First-principles data

## product complex for the gas-phase ligand-exchange reaction BH2Br + AlH3 → BH3 + AlH2Br, spin-zero state
ωB97X-D3(BJ) results
Al-Br distance (bond that the reaction forms): 2.24 Å
Al-Br Mayer bond order (bond that the reaction forms): 1.20